Task: estimate the r²SCAN+rVV10 result for the reaction Hf(tfac)2* + 2 F* → Hf vacancy + HfF2(tfac)2(g) (tfac = trifluoroacetylacetonate) at a top Hf atom (originally bonded to 6 F; already out on the surface, 6.3 Å from its lattice site) on fluorinated (-111) facet of m-HfO₂ carrying 18.3 F per square nanometre (1.31 nm² supercell with the surface rebuilt) (remark: not checked against measurements; crowded by its periodic images; the surface has many rebuilt forms, and lower ones may exist; the surface is metastable, as it has a lower form).
Answer: E_des of the etch product 3.80 eV